| formula | space group | case | theory | remark | result |
|---|---|---|---|---|---|
| Zr₃MoSi₂ | Pmc2₁, no. 26 | neutral vacant Zr site (Va_Zr) (site 3 of 3), cell size N_atoms = 24 | v2-sregTM | - | N(E) within ~0.4 eV of E_F 0.797 states/eV per atom |
| MoMn₂Co | Fm3̄m, no. 225 | - | BEEF-vdW | doubtful | N(E) within ~0.4 eV of E_F 0.600 states/eV per atom; electron spin polarization in an energy window around E_F 11.41 %; maximum local spin moment 2.143 Bohr magnetons |
| TiCuAl | P6̄m2, no. 187 | - | SOGGA11 | - | N(E) within ~0.4 eV of E_F 0.778 states/eV per atom |
| LuB2C | Pbam | N substituting for C, 1 in 8 | PBEsol | - | N(E) within ~0.4 eV of E_F 0.189 states/eV per atom |
| Ni | - | W substitutional (W_Ni), W doping level: 6.25% | PBEsol+SOC | - | N(E) within ~0.4 eV of E_F 1.571 states/eV per atom; M_tot per cell 4.167 Bohr magnetons; maximum local spin moment 0.367 Bohr magnetons; largest orbital moment magnitude on any atom 0.041 Bohr magnetons |
| AlB2-type TiB2 | P6/mmm | Nb substituting for Ti, 12.5% Nb | vdW-DF-C09 | - | N(E) within ~0.4 eV of E_F 0.176 states/eV per atom |
| CaY₃Zr₂N₆ | C2/m, no. 12 | neutral vacant N site (Va_N) (next to 2 Ca, 3 Y and 1 Zr), cell size N_atoms = 36 | HSE06 | - | N(E) within ~0.4 eV of E_F 0.161 states/eV per atom |
| Co₂Ni₃Al₅ | C2/m, no. 12 | - | LDA | - | N(E) within ~0.4 eV of E_F 0.586 states/eV per atom |
| Be₂Nb₃ | P4/mbm, no. 127 | Mo dopant on a Nb site (Mo_Nb) (12-fold site), 1 in every 18 substituted | HSE12 | - | N(E) within ~0.4 eV of E_F 0.633 states/eV per atom |
| orthorhombic LaTiO₃ | - | H dopant on an O site (H_O) (4-fold site), 1 in every 24 substituted | PBEsol | - | N(E) within ~0.4 eV of E_F 0.451 states/eV per atom |
| BaCaCuO₃ | P1̄, no. 2 | Pb dopant on a Ba site (Pb_Ba), 1 in every 6 substituted | SG4 | - | N(E) within ~0.4 eV of E_F 0.133 states/eV per atom |
| Sn₂GeTe₄ | P1̄, no. 2 | - | HSE06 | - | N(E) within ~0.4 eV of E_F 0.327 states/eV per atom |
| Ti₆Ir₇Al₁₆ | Fm3̄m, no. 225 | Rh dopant on an Ir site (Rh_Ir) (site 2 of 2), 1 in every 7 substituted | PBEsol | - | N(E) within ~0.4 eV of E_F 0.542 states/eV per atom |
| Ta₆Mo₅Co | Immm, no. 71 | neutral interstitial C atom (Cᵢ), cell size N_atoms = 24 | r²SCAN | - | N(E) within ~0.4 eV of E_F 0.565 states/eV per atom |
| PuRh₃ | Pm3̄m, no. 221 | - | HSE06 | - | N(E) within ~0.4 eV of E_F 1.585 states/eV per atom |
| Ba₂Au₃InGa₄ | P4̄m2, no. 115 | - | BEEF-vdW | - | N(E) within ~0.4 eV of E_F 0.518 states/eV per atom |